First-principles data

With r2SCAN+rVV10, we obtain for hexagonal Na4Mg2Sn6B9N9Se16 (P-6m2, hexagonal) a mean surface energy of the equilibrium shape of 0.31 J/m², a share of the equilibrium shape on its main form of face of 81 %, a flatness of the equilibrium shape of 8.05 and an elongation of the equilibrium shape of 1.